Computed values

An O atom (bonded to 3 In; 3.26 Å from the defect) at an O vacancy (charge 0; the missing O was bonded to 2 In and 1 Ga; nearest metals In at 1.7 Å, Ga at 1.8 Å, In at 2.6 Å, Zn at 3.7 Å and Ga at 3.8 Å) in amorphous In-Ga-Zn oxide (In:Ga:Zn = 10:1:1) was studied in LAK on r²SCAN geometries (remark: such values missed their lab check; a learned potential made the glass), where its nuclear quadrupole coupling constant C_Q of ¹⁷O equals 5.27 MHz.